Computed values

Ta substituting for Zr in YZr3N4 in Pm-3m (1 in 12) was studied in optB88-vdW, where its density of states within about 0.4 eV of the Fermi level equals 0.308 states/eV per atom. The (001) facet of AuSbS2 in #2 (11.9 Å film) was studied in HSE12, where its electron affinity equals 4.15 eV. Ta3VMn2Os2 in #107 was studied in DFT-r2SCAN, where its theoretical band gap equals 0.00 eV. A two-dimensional (2D) nanosheet of HfTaS3Se in #6 (3 layers) was studied in DFT-r2SCAN (remark: doubtful), where its work function equals 5.21 eV. Within DFT-HSE06, a (0001)-cut slab of titanium digermanide (about 11 Å thick, with V for the outermost Ti) is found to have a density of states within about 0.2 eV of the Fermi level of 0.412 states/eV per atom, a spin polarisation near the Fermi level of 0.07 % and a largest spin moment on one atom of 2.251 μB. The (100) facet of Sc6RuCo in #139 (6.7 Å film) was studied in DFT-r2SCAN, where its density of states within about 0.2 eV of the Fermi level equals 0.945 states/eV per atom, its spin polarisation near the Fermi level equals 12.01 % and its largest spin moment on one atom equals 1.356 μB. The (10-10) facet of Sr3PtGa3Ge2 in #189 (12.4 Å film) was studied in HSE12s, where its work function equals 2.70 eV. Mo2SSe2Te in #160 was studied in DFT-HSE06, where its theoretical widest gap near the Fermi level equals 0.804 eV and its theoretical gap between filled and empty levels equals 0.804 eV. Manganese on the chromium site (Mn_Cr) in MoCr4Pt in #216 (1 in 16) was studied in DFT-r2SCAN, where its density of states within about 0.4 eV of the Fermi level equals 0.893 states/eV per atom. Within DFT-r2SCAN, the (010) surface of MgTe in Pmmn (7.0 Å film) is found to have an ionization potential of 5.85 eV. Within DFT-HSE06, the (110) facet of Mg2LaPd in #63 (11.9 Å film) (remark: doubtful: it includes the strain energy of another functional's geometry) is found to have a surface energy of 1.03 J/m². Phosphorus on the nitrogen site (P_N) (next to 6 Sc) in ZrSc3N4 in #221 (1 in 16) was studied in PET-OMat-S (machine-learned potential), where its substitution energy equals 2.99 eV. A neutral silicon antisite on the carbon site (Si_C) (site 2 of 4) in Ti3Ta4SiC4 in #156 (48-atom cell, from the pure elements) was studied in DFT-HSE06 (remark: doubtful: it includes the strain energy of another functional's geometry), where its defect formation energy equals 4.06 eV. Within DFT-HSE06, ordered Ta1.75Nb0.25Au in #107 is found to have a volume of 17.7 Å³ per atom. Neutral oxygen in an interstitial position (O_i) in YRh3Cu2 in #191 (36-atom cell) was studied in DFT-r2SCAN, where its largest shift of a host atom equals 0.112 Å. A neutral aluminum vacancy (V_Al) (site 1 of 2) in WAlN2 in #156 (32-atom cell) was studied in MS-PBEl, where its density of states within about 0.4 eV of the Fermi level equals 0.280 states/eV per atom. Tellurium on the antimony site (Te_Sb) in CaZnSbH in #166 (1 in 8) was studied in r2SCAN+SOC, where its substitution energy equals 0.22 eV. The (10-10) facet of Ca2Ag in #189 (21.2 Å film) was studied in DFT-PBEsol, where its work function equals 2.77 eV. AuAg in #164 was studied in DFT-r2SCAN, where its density of states within about 0.2 eV of the Fermi level equals 0.268 states/eV per atom and its mean Fermi velocity equals 13.52 10⁵ m/s. Within optB88-vdW, Ti3Fe3As2P in #174 is found to have a density of states within about 0.4 eV of the Fermi level of 0.802 states/eV per atom. A neutral Co vacancy (next to 8 Co and 4 Ni) in Co5Ni4 in I4/mmm (27-atom cell) was studied in DFT-PBEsol, where its density of states within about 0.4 eV of the Fermi level equals 1.132 states/eV per atom, its spin polarisation near the Fermi level equals -59.95 %, its net spin moment of the cell equals 30.38 μB and its largest spin moment on one atom equals 1.737 μB. Mg2WPd9 in #123 was studied in DFT-HSE06, where its theoretical band gap equals 0.00 eV. Within vdW-DF-cx, lutetium on the platinum site (Lu_Pt) in PtCoO2 delafossite (1 in 7) (remark: doubtful: it includes the strain energy of another functional's geometry) is found to have a substitution energy of -3.97 eV. A neutral antimony antisite on the titanium site (Sb_Ti) (13-fold site) in Ti6VSb2 in #189 (27-atom cell) was studied in DFT-r2SCAN, where its density of states within about 0.4 eV of the Fermi level equals 0.945 states/eV per atom. Within r2SCAN+SOC, nitrogen on the arsenic site (N_As) in Al4PAs2Sb in #38 (1 in 12) (remark: doubtful: it includes the strain energy of another functional's geometry) is found to have a substitution energy of 0.22 eV. The (110) facet of Ba2Se3 in #109 (8.6 Å film) was studied in DFT-HSE06, where its ionization potential equals 5.05 eV. Within HSE06+D3, a two-dimensional (2D) nanosheet of HfSn2PtSe8 in #8 (2 layers) is found to have an ionization potential of 6.23 eV. Within SevenNet-0 (machine-learned potential), Ba3CaAu2O4Cl2 in #6 is found to have a shear modulus (Hill average) of 16.05 GPa, a Young's modulus (Hill average) of 43.71 GPa, a highest zone-centre vibration of the computed cell of 567.4 cm⁻¹, an energy of mixing from Ba2AuO2Cl and Ca2AuO2Cl in the R-3m structure of 28.53 meV/atom, a Poisson's ratio (Hill average) of 0.362 and a longitudinal speed of sound in a polycrystal of 3.701 km/s. The (100) facet of ferric arsenate in #31 (11.6 Å film) was studied in PBEsol+U (remark: not the ground state), where its net moment equals 0.83 μB per atom. Within DFT-PBEsol, a neutral gallium vacancy (V_Ga) (site 5 of 5) in Ga5Al2P7 in #160 (42-atom cell, from the pure elements) is found to have a defect formation energy of 4.34 eV. A neutral yttrium vacancy (V_Y) (site 3 of 4) in Y6ScGaN8 in #10 (32-atom cell) was studied in r2SCAN+D3(BJ)-ATM (remark: doubtful: the moment doesn't fit the electron count, so bands are partly filled on this k-mesh), where its net spin moment of the cell equals 1.951 μB and its largest spin moment on one atom equals 0.388 μB. Mo substituting for Ta in Mg2TaN3 in C2/m (1 in 6) was studied in DFT (LDA) (remark: doubtful: the moment doesn't fit the electron count, so bands are partly filled on this k-mesh), where its net spin moment of the cell equals 0.523 μB and its largest spin moment on one atom equals 0.286 μB.